DFT results

unsupported (111) nanosheet comprising 5 cationic layers of m-HfO₂ (P21/c), under -3% biaxial strain, clean surfaces
functional: r2SCAN+rVV10
remark: not checked against measurements; the k-mesh can miss a band edge
electron affinity measured from the bulk E_C to the mean of the two surface vacuum levels: 2.66 eV